Calculated properties

rhombohedral tin sesquioxide (Sn2O3) [#148]; hybrid DFT (HSE06); theoretical bandgap energy: 3.47 eV
tetragonal Ga2SiSe [#122]; hybrid DFT (HSE06); theoretical bandgap energy: 1.77 eV
monoclinic BaAu2Bi2 intermetallic [#11]; HSE06 with spin-orbit coupling; theoretical bandgap energy: 0.00 eV
O-form phosphorus pentoxide; hybrid DFT (HSE06); theoretical bandgap energy: 7.63 eV [measured: P2O5 (amorphous): optical gap = 8.6 eV (UV absorption edge)]